First-principles data

Q: What does GGA-PBEsol give for cubic ordered PbTe<sub>0.25</sub>S<sub>0.75</sub> in Pm-3m (remark: doubtful: the cell and its end members may not have kept one structure)?
A: The mixing enthalpy with respect to Fm-3m PbS and Fm-3m PbTe is 72.56 meV/atom.